Calculations on the (011) surface of Ir4ZnB3 (Pmmm) (ending in Zn over Ir, B, Ir and B and, on the other side, ending in Ir over B, Ir, B, Ir and B) with r2SCAN yield a mean surface energy of 2.51 J/m² and a mean tensile surface stress averaged over directions of 1.0 N/m.
Calculations on the (01-12) facet of Mg17Y2 (R-3m) (outermost layer Mg (out of 3 Mg), subsurface 3 Mg and 3 Mg and, on the other side, outermost layer 2 Mg (out of 3 Mg), subsurface 3 Mg and 3 Mg) with r2SCAN yield a mean surface energy of 0.88 J/m² and a mean tensile surface stress averaged over directions of 0.5 N/m.
Calculations on the (100) surface of BaSrAs6 (Cm) (ending in half a plane of As over 2 As and Ba and, on the other side, ending in half a plane of As over 2 As and Sr) with r²SCAN+rVV10 yield a mean surface energy of 0.68 J/m² and a mean tensile surface stress averaged over directions of 1.3 N/m.
With r2SCAN, we obtain for the (110) facet of Al8Mn4Sc (I4/mmm) (outermost layer 2 Mn, subsurface 2 Al and, on the other side, outermost layer 2 Al, subsurface 2 Al and ScMn2) a mean surface energy of 1.82 J/m² and a mean tensile surface stress averaged over directions of 0.9 N/m.
With r2SCAN, we obtain for the (131) surface of Ba7Al4Ge9 (Fmm2) (ending in Ge over Ge and Ba and, on the other side, ending in Ba over Ba and BaAlGe) a mean surface energy of 0.63 J/m² and a mean tensile surface stress averaged over directions of 0.7 N/m.
With r2SCAN, we obtain for the (10-11) surface of V2Fe3Ge2 (R3m) (ending in Ge over Fe, V, Fe, Ge and Fe and, on the other side, ending in V over Fe, Ge, Fe, V and Fe) a mean surface energy of 2.77 J/m² and a mean tensile surface stress averaged over directions of 2.0 N/m.
Calculations on the (10-11) facet of chromium monoarsenide (P63/mmc) (outermost layer Cr, subsurface As and, on the other side, outermost layer As, subsurface Cr) with r2SCAN yield a mean surface energy of 1.46 J/m² and a mean tensile surface stress averaged over directions of 0.4 N/m.
With r2SCAN, we obtain for the (001) surface of Mn3Pd5 (Cmmm) (ending in Mn2Pd2 over MnPd3 and, on the other side, ending in MnPd3 over Mn2Pd2) a mean surface energy of 1.69 J/m² and a mean tensile surface stress averaged over directions of 1.5 N/m.
With r2SCAN, we obtain for the (11-1) facet of CdCu2SiTeSe3 (Cm) (outermost layer half a layer of Cd, subsurface Se) a mean surface energy of 0.43 J/m² and a mean tensile surface stress averaged over directions of -0.1 N/m.
Calculations on the (011) facet of Pt2LaSr (Amm2) (outermost layer Sr, subsurface Pt and, on the other side, outermost layer La, subsurface Pt) with r2SCAN yield a mean surface energy of 0.98 J/m² and a mean tensile surface stress averaged over directions of 1.4 N/m.
Calculations on the (10-10) facet of AgYSi (P-62m) (outermost layer AgYSi, subsurface Ag and, on the other side, outermost layer Ag, subsurface Si) with r2SCAN yield a mean surface energy of 1.50 J/m² and a mean tensile surface stress averaged over directions of 0.7 N/m.
With r2SCAN, we obtain for the (001) facet of ZnAg4La5 (P4/mmm) (outermost layer La, subsurface Ag, La, Ag, La and Ag and, on the other side, outermost layer Ag, subsurface La and Zn) a mean surface energy of 1.07 J/m² and a mean tensile surface stress averaged over directions of 0.8 N/m.
With r2SCAN, we obtain for the (001) facet of Sn5Rh3Tb2 (Cmc21) (outermost layer TbRh, subsurface TbSn and, on the other side, outermost layer Sn, subsurface RhSn) a mean surface energy of 1.27 J/m² and a mean tensile surface stress averaged over directions of 1.2 N/m.
With r²SCAN+rVV10, we obtain for the (100) facet of ordered HgTe0.75S0.25 (P-4m2) (outermost layer HgTe (out of Hg2TeS), subsurface Hg2Te2 and, on the other side, outermost layer HgS (out of Hg2TeS), subsurface Hg2Te2) a mean surface energy of 0.35 J/m² and a mean tensile surface stress averaged over directions of -0.1 N/m.
Calculations on the (100) facet of ordered La3IrTe0.5Se1.5 (C2/m) (outermost layer La, subsurface TeSe and, on the other side, outermost layer Se, subsurface Ir) with r²SCAN+rVV10 yield a mean surface energy of 0.69 J/m² and a mean tensile surface stress averaged over directions of 1.1 N/m.
With r2SCAN, we obtain for the (110) facet of AlAgGeO4 (I-4) (outermost layer O, subsurface Ge and, on the other side, outermost layer O, subsurface AgAl) a mean surface energy of 1.57 J/m², a filled surface states above valence top of 0.65 eV and a mean tensile surface stress averaged over directions of 0.1 N/m.
Calculations on the (110) facet of C15 Ir2Gd (outermost layer GdIr, subsurface Ir and, on the other side, outermost layer Ir, subsurface GdIr) with r2SCAN yield a mean surface energy of 2.25 J/m² and a mean tensile surface stress averaged over directions of 2.2 N/m.
With r2SCAN, we obtain for the (01-11) facet of NbTaC (P3m1) (outermost layer Nb, subsurface C and, on the other side, outermost layer Ta, subsurface C) a mean surface energy of 2.58 J/m² and a mean tensile surface stress averaged over directions of 2.9 N/m.
Calculations on the (0001) facet of In2NiY6 (P-62m) (outermost layer Y3Ni, subsurface Y3In2 and, on the other side, outermost layer Y3In2, subsurface Y3Ni) with r2SCAN yield a mean surface energy of 1.09 J/m² and a mean tensile surface stress averaged over directions of 1.3 N/m.
With r²SCAN+rVV10, we obtain for the (001) facet of SnHgCu2Te2S2 (C2) (outermost layer Hg, subsurface Te and, on the other side, outermost layer Te, subsurface Cu) a mean surface energy of 0.59 J/m² and a mean tensile surface stress averaged over directions of 1.1 N/m.
Calculations on the (010) surface of Ta3NbC4 (Cmmm) (ending in Ta2C2 over TaNbC2 and, on the other side, ending in TaNbC2 over Ta2C2) with r2SCAN yield a mean surface energy of 1.61 J/m² and a mean tensile surface stress averaged over directions of 3.8 N/m.
With r2SCAN, we obtain for the (11-21) facet of InNiLa (P-62m) (outermost layer half a layer of NiIn, subsurface 2 Ni and, on the other side, outermost layer half a layer of NiIn, subsurface La) a mean surface energy of 1.04 J/m² and a mean tensile surface stress averaged over directions of 0.9 N/m.
With r2SCAN, we obtain for the (110) facet of Cr2AlSe4 (Fd-3m) (outermost layer Se, subsurface Cr and, on the other side, outermost layer AlCrSe2, subsurface Se) a mean surface energy of 0.64 J/m² and a mean tensile surface stress averaged over directions of 0.4 N/m.
Calculations on the (0001) surface of TiVInC (P-3m1) (ending in V over C and, on the other side, ending in In over Ti) with r2SCAN yield a mean surface energy of 1.74 J/m² and a mean tensile surface stress averaged over directions of 1.3 N/m.